Simulation summary

Q: What does HSE06 (partly with r2SCAN force constants) + T-matrix and Boltzmann transport give for Cu_Zn in zincite (zinc monoxide) (1 × 10^20 defects per cm^3, each with charge +1 and 2 unpaired electrons, no scattering by free carriers, mean over crystal directions) (remark: the same calculation in r2SCAN missed its lab check on dopants that give free carriers; the defect's scattering is probably a little low; leaves out scattering by the defect's spin or reorientation; the change in the bonds probably reaches beyond the atoms calculated; from a small supercell, whose images affect the defect strongly)?
A: The κ_L (300 K, defect IFC perturbation only) is 36.1 W/m-K.

Q: What does DFT-r2SCAN give for Pt_Pb in tetragonal lead(II) titanate (remark: the spin is unsure)?
A: The number of unpaired electrons (q = +2) is 0.0, the number of unpaired electrons (q = +1) is 1, the number of unpaired electrons (q = 0) is 0.0 and the Pt site-projected magnetic moment inside the PAW augmentation sphere, defect charge +1 is 0.51 μB.

Task: estimate the rev-vdW-DF2 result for an ordered monolayer of the carboxylic acid C12H25NO2 (R-COOH → RCOO* + ½ H2, R = 11-aminoundecyl) on pristine (110) facet of Ta (4.35 molecules per square nanometre, with 1 in the computational cell) (remark: this kind of calculation missed its lab check; such changes were mostly too negative; a carboxylate has bent over, and binds through its carbon too).
Answer: work function difference (coated minus uncoated) -2.38 eV

Q: What does DFT-r2SCAN give for InP (space group P63mc) (wurtzite structure, in tension along [0001], other stresses relaxed)?
A: The transverse strain perpendicular to the loading direction and to [2-1-10] at 1% tensile strain is -0.2 %, the transverse strain perpendicular to the loading direction and to [2-1-10] at 2.5% tensile strain is -0.5 %, the transverse strain perpendicular to the loading direction and to [2-1-10] at 5% tensile strain is -1.0 %, the transverse strain perpendicular to the loading direction and to [2-1-10] at 7.5% tensile strain is -1.3 %, the transverse strain perpendicular to the loading direction and to [2-1-10] at 10% tensile strain is -1.6 % and the transverse strain perpendicular to the loading direction and to [2-1-10] at 12.5% tensile strain is -1.8 %.

Task: estimate the HISS result for S on Ge's site next to interstitial F in diamond-cubic Ge (space group Fd-3m) (net spin 1 μB at charge 0 and 0 μB at charge -1) (remark: one charge is never the lowest (negative U); it has rearranged away from the named sites).
Answer: mass-weighted atomic displacement between the relaxed 0 and -1 charge states 6.50 amu^½ Å and peak atomic displacement for the 0/-1 charge-state pair 0.77 Å

Q: What does LAK on r2SCAN geometries give for a Ga atom (bonded to 4 O; to 5 O without the defect; 1.96 Å from the defect) at an O vacancy holding one H (charge +1; as H on metal; the missing O was bonded to 3 Ga; nearest metals Ga at 1.6 Å, Ga at 2.0 Å, Ga at 3.0 Å, Ga at 3.1 Å and Zn at 3.3 Å) in amorphous ternary oxide containing gallium and zinc in a mole ratio of 5 to 1 (remark: such values missed their lab check; a learned potential made the glass; includes a lasting rearrangement of the glass)?
A: The nuclear quadrupole coupling constant C_Q of ⁷¹Ga is 12.9 MHz.

Task: estimate the DFT-r2SCAN result for an O atom (bonded to 1 In, 1 Ga and 2 Zn; 2.15 Å from the defect) at an O vacancy (charge +2; the missing O was bonded to 1 In, 1 Ga and 1 Zn; nearest metals Ga at 1.9 Å, Zn at 2.0 Å, In at 2.6 Å, Ga at 3.3 Å and Ga at 3.3 Å) in a-InGaZnO (In:Ga:Zn = 2:1:2) (remark: not checked against measurements; a learned potential made the glass; includes a lasting rearrangement of the glass; without the cell's charged background, about 0.2 eV higher per unit of positive charge; with the core hole its sign may differ).
Answer: initial-state ΔBE(O 1s) vs. the O mean in the defect-free film 0.47 eV and O 1s binding energy shift in the initial-state approximation, relative to the same atom without the defect 0.01 eV

Q: What does LAK on r2SCAN geometries give for an O atom (bonded to 1 In, 1 Ga and 1 Zn; 3.11 Å from the defect) at an O vacancy holding two H (charge 0; as two H on metals; the missing O was bonded to 4 Zn; nearest metals Zn at 1.8 Å, Zn at 2.1 Å, Zn at 2.4 Å, Zn at 2.8 Å and Ga at 3.4 Å) in a-InGaZnO (In:Ga:Zn = 1:3:6) (remark: such values missed their lab check; a learned potential made the glass)?
A: The ¹⁷O quadrupole coupling C_Q (eQV_zz/h) is 3.13 MHz.

Q: What does HSE06 on r2SCAN geometries give for a Ga atom (bonded to 4 O; to 5 O without the defect; 2.31 Å from the defect) at an O vacancy (charge +2; the missing O was bonded to 3 In and 1 Ga; nearest metals In at 2.0 Å, In at 2.1 Å, Ga at 2.3 Å, In at 2.5 Å and Ga at 3.3 Å) in amorphous ternary oxide containing indium and gallium in a mole ratio of 1 to 1 (remark: such values missed their lab check; a learned potential made the glass)?
A: The nuclear quadrupole coupling constant C_Q of ⁷¹Ga is 32.0 MHz.

Task: estimate the r2SCAN+rVV10//rev-vdW-DF2 result for the reaction CCF3* → CCF2* + F* on Ir(100) (remark: not checked against measurements).
Answer: energy of reaction with all species adsorbed separately 0.21 eV

Task: estimate the DD-PBE0 on HSE06 geometries result for the V_O–Hf_Al pair in sapphire (aluminum(III) oxide) (charge -2, spin 1/2, about C1 symmetry, nucleus: O with 4 Al at 1.88 to 1.93 Å, 3.38 Å from the atom with the most spin) (remark: the sign means little, as η is near 1).
Answer: quadrupolar coupling constant χ of oxygen-17 2.11 MHz

Q: What does DFT-r2SCAN give for substitutional Au on the Ti site in amorphous Ti38B25N37 (averaged over the different sites) (remark: a learned potential made the glass)?
A: The Au Bader charge is -0.29 e, the atoms-in-molecules (AIM) volume of Au is 20.3 Å^3, the Au magnetic moment is 0 μB and the shortest interatomic distance from Au is 2.08 Å.

Q: What does r2SCAN with a full core hole give for an O atom (of a hydroxyl; neighbours Ga at 1.93 Å (which has 4 O), Ga at 2.17 Å (5 O); H at 0.971 Å; 0.97 Å from the defect) at interstitial H (charge +1; as a hydroxyl; nearest metals Ga at 2.4 Å, Ga at 2.7 Å, Ga at 2.7 Å, Ga at 3.4 Å and In at 3.5 Å) in a-InGaZnO (In:Ga:Zn = 2:3:1) (1 eV smearing, energy calibration from the experimental ZnO peak position) (remark: not checked against measurements; a learned potential made the glass)?
A: The O K-edge XAS peak cross-section (1st of 2 peaks) is 2.03 Mb and the σ_abs at O K-edge peak 2 of 2 is 0.87 Mb.

Q: What does r2SCAN+rVV10 give for a single Sb adatom at a B step (with a triangular microfacet) of Pd(111) (remark: this method missed its lab check on barriers; the program warned about an electronic state; the slab's magnetism may be an artefact)?
A: The energy barrier for an adatom at the upper step edge to hop down to the lower terrace is 0.822 eV and the Ehrlich-Schwoebel (ES) barrier, hopping mechanism, as descent saddle minus terrace saddle is 0.871 eV.

Q: What does r2SCAN+rVV10 give for isolated Co atom on substrate-free 1T-PtS2 single layer with a cross-layer S vacancy pair on nearest-neighbour top and bottom sites (at the saddle point for penetration through the sheet)?
A: The vertical distance from the sheet midplane is 1.74 Å and the Hirshfeld magnetic moment of Co is 2.46 μB.

Q: What does RPBE + harmonic transition-state theory on rescaled rev-vdW-DF2 geometries and vibrations give for inward diffusion of F at the Si-terminated (021) face of the C49 phase of TiSi2 (axes a < c < b, 1.2 F atoms/nm², from its most stable site on the surface to that up to 2.37 Å deep) (remark: not checked against measurements; the real surface would probably be partly covered by its own adatoms)?
A: The log₁₀(k/s⁻¹) at 200 °C is -22.8, the log₁₀(k/s⁻¹) at 300 °C is -16.7 and the log₁₀(k/s⁻¹) at 400 °C is -12.3.

Q: What does DFT-HSE06 give for the V_Si–P_Si pair in quartz (silicon(IV) oxide) (space group No. 154) (net spin moment: 1 μB for charge -2, 0 μB for charge -3, metastable defect configuration for charge -2) (remark: one charge is never the lowest (negative U); an unsure charge correction; such values missed their lab check)?
A: The Franck–Condon shift d_FC in charge state -2, from the geometry of charge state -3 is 1.15 eV, the Huang–Rhys factor S for relaxation in charge state -2 from the geometry of charge state -3 is 33, the ħω_eff, charge state q = -2, along the -2/-3 configuration coordinate is 27 meV, the Franck–Condon shift d_FC in charge state -3, from the geometry of charge state -2 is 1.42 eV, the Huang–Rhys factor S for relaxation in charge state -3 from the geometry of charge state -2 is 40 and the ħω_eff, charge state q = -3, along the -2/-3 configuration coordinate is 29 meV.

Q: What does DFT-r2SCAN give for lithium diffusing by the vacancy mechanism in hexagonal rhenium (Re) (space group No. 194) (substituting for Re, as a complex with a vacant Re site)?
A: The net Bader charge of the Li atom in the transition state is 0.82 e, the magnetic moment of Li at the transition state is 0 μB, the defect relaxation volume in the saddle-point configuration is -6.1 Å^3 and the minimum Li-Re distance at the transition state is 2.50 Å.

Q: What does DFT-PBEsol give for Mg-doped m-Hf0.5Zr0.5O2 (P21/c), 6.25 cat% Mg, with 3.12% compensating O vacancies (coherent with the (001) plane of the polar phase at -2% biaxial strain, in its own most stable orientation, one SQS supercell (Hf15Zr15Mg2O62)) (remark: not checked against measurements)?
A: The energy difference from the polar Pca2_1 film, E − E_film(Pca2_1) is -42.9 meV per formula unit.

Task: estimate the harmonic transition-state theory on RPBE//rev-vdW-DF2 result for H2* + Cl* → HCl* + H* on Al/Co-terminated CoAl(110) with a Cl precoverage of 7.7 per nm² (A = 0.91 nm²) (remark: DFT didn't follow the whole path).
Answer: log10 of the reverse rate constant in s⁻¹ at 300 °C, per site at unit coverages 3.4

Task: estimate the PBEsol on r2SCAN+rVV10 geometries result for a free-standing (0001) film of 4 cation layers cut from hexagonal (P-3m1) La2O3 (indexed on a 3.9 × 3.9 × 6.1 Å cell, 2×2 cell, with 3 × (O replaced by 2 F) on each face per 53 Å² cell) (remark: not checked against measurements; the film left that phase as it relaxed, and what it became depends on the search; the phase may yet survive in DFT).
Answer: surface excess energy per unit area, averaged over the top and bottom surfaces and referenced to the crystal and free HF and H2O at 0 K -1.660 J m⁻², energy relative to the bulk hexagonal (P-3m1) phase and free HF and H2O at 0 K -692.0 meV per cation, reaction energy ΔE_r of the pristine film with HF, releasing H2O, per O replaced by 2 F (negative if favourable) -2.728 eV and unsigned vacuum potential jump ΔV_vac between opposite faces 0.00 eV

Q: What does r2SCAN ΔSCF on r2SCAN+rVV10 geometries give for a C atom (bonded to 3 H and N; one of 8 alike) of intact adsorbed Sn(NMe2)4 on monoclinic HfO2 (-111) surface after fluorination (18.3 × 10¹⁴ F atoms/cm²) (at a coverage of 0.76/nm²) (remark: its lab check passed, but had no case like this; the surface is metastable, as it has a lower form; a bond of the surface opens)?
A: The C 1s core-level binding energy (CLBE, from the surface's pre-adsorption vacuum level, aligned to one measured peak) is 292.57 eV.

Q: What does r2SCAN+rVV10 give for the reaction Na-O + H2 → Na-H + H-O of one molecule with one Na-O bond in amorphous Na2Si2O5 (at one 2.23 Å bond picked as typical, with the attacked Na bonded to 5 O, and the leaving O to 1 Si and 3 Na at angles of 97°, 97° and 134° to the bond) (remark: a learned potential made the glass)?
A: The calculated E_LUMO − E_HOMO at Γ for the starting cell without the molecule is 4.21 eV and the calculated Γ–Γ gap of the periodic cell at the reactant-complex geometry is 4.32 eV.

Q: What does DFT-r2SCAN give for an O atom (bonded to 1 Ga and 2 Zn; 3.07 Å from the defect) at an O vacancy with one H 2.2 Å away (charge -1; as H on metal; the missing O was bonded to 3 Ga; the metals nearest to the vacant site are Ga at 1.6 Å, Ga at 1.6 Å, Ga at 2.5 Å, Ga at 3.2 Å and Ga at 3.3 Å) in a-InGaZnO (In:Ga:Zn = 1:3:2) (remark: such values missed their lab check; a learned potential made the glass; metals trap two of the electrons, and in HSE06 such forms are almost never as stable as charge +1)?
A: The ¹⁷O quadrupole coupling C_Q (eQV_zz/h) is 4.44 MHz and the EFG asymmetry parameter η is 0.43.

Task: estimate the DFT-r2SCAN result for lanthanum diffusing by the vacancy mechanism in hexagonal molybdenum monophosphide (MoP) (space group No. 187) (substituting for Mo, as a complex with a vacant Mo site) (remark: a structure wasn't relaxed in its final electronic state).
Answer: net Bader charge of the La atom in the transition state 1.34 e, magnetic moment of La at the transition state 0.02 μB, defect relaxation volume in the saddle-point configuration 24.7 Å^3, minimum La-P distance at the transition state 2.64 Å and minimum La-Mo distance at the transition state 3.22 Å

Q: What does rev-vdW-DF2 give for the reaction Ti(N(CH3)2)2Cl2* → Ti(N(CH3)2)Cl2* + N(CH3)2* on Al-terminated γ-TiAl(110) precovered with 17.5 Al per nm² (A = 1.37 nm²)?
A: The stretched Ti-N bond length in the TS geometry (bond breaking) is 3.11 Å, the ν‡ (magnitude of the imaginary frequency, fixed slab) is 144 cm-1, the net Bader charge of the adsorbate at the transition state is -1.55 e and the ZPE correction to the forward barrier is -0.05 eV.

Task: estimate the DFT-r2SCAN result for wurtzite GaN with 8.33% Zn and 8.33% Ti on the cation sublattice ((0001) film, biaxial strain ε = +2%, one Ga40Zn4Ti4N48 quasirandom cell, lowest-lying unconstrained +P to −P path found, 48 f.u.) (remark: not checked against measurements).
Answer: polarization reversal barrier 90.3 meV per formula unit

Q: What does rev-vdW-DF2 give for the reaction Cu(acac)2* → Cu(acac)* + acac* on Al-terminated θ-CuAl2(001) precovered with 1.6 acac per nm² (1.83 nm² cell, acac: acetylacetonate) (remark: the saddle has no imaginary mode on a rigid slab; the surface itself rearranges; the layer rearranges into a higher form than its reference, and a lower one may exist; the saddle is mainly another motion than the bond's breaking)?
A: The stretched Cu-O bond length in the TS geometry (bond breaking) is 2.96 Å, the net Bader charge of the adsorbate at the transition state is -3.84 e and the ZPE correction to the forward barrier is -0.01 eV.

Q: What does DFT (LDA) give for Sc-doped CaTiO3 perovskite with 1 Sc on Ti sites and 1 interstitial hydrogen per 8 f.u. (0 K clamped monodomain response, lowest-energy atomic arrangement found, zero-stress geometry in P1, axes a_pc ≤ b_pc ≤ c_pc) (remark: the same calculation in r2SCAN+rVV10 missed its lab check; the cell is polar, so this may be a frozen ferroelectric's response; r2SCAN+rVV10 overestimates undoped CaTiO3's permittivity)?
A: The smallest principal value of the zero-frequency dielectric tensor is 70.9, the intermediate principal static dielectric constant is 103 and the largest principal static dielectric constant is 137.

Task: estimate the ωB97M-V/SMD//B3LYP-D4 with 12 explicit outer waters result for the formation of [As(H2PO4)2(OH)4]⁻ from [As(HPO4)(OH)4]⁻ and H3PO4 in water (ligand, in any protonation state: phosphate) (remark: not checked against measurements, and ωB97M-V/SMD's mean absolute error on binding constants is 2.5 log units).
Answer: log_10 K (25 °C) -4.3 and standard Gibbs free energy of reaction at 25 °C 24.4 kJ mol⁻¹

Task: estimate the r2SCAN+rVV10 result for a free-standing (100) nanosheet of β-Ga2O3 (C2/m) containing 6 layers of cations (indexed with a 12.2 × 3.0 × 5.8 Å unit cell, 2×1 lateral cell, unpassivated faces, 1 Al at Ga sites per 35 Å² cell, dopants in the innermost layers) (remark: not checked against measurements).
Answer: effective coordination number averaged over Al sites 5.9, average bond length d_avg at the Al site 1.925 Å, mean Bader charge q_B of aluminum 2.53 e and mean change of the bond vectors well away from the dopants 0.00 Å

Q: What does DFT-r2SCAN give for an O atom (bonded to 3 In; 3.39 Å from the defect) at interstitial H (charge +1; as a hydroxyl; nearest metals Ga at 2.3 Å, In at 2.7 Å, Ga at 3.1 Å, In at 3.3 Å and Ga at 3.3 Å) in amorphous ternary oxide containing indium and gallium in a mole ratio of 1 to 2 (remark: such values missed their lab check; a learned potential made the glass)?
A: The ¹⁷O quadrupole coupling C_Q (eQV_zz/h) is 4.44 MHz and the EFG asymmetry parameter η is 0.22.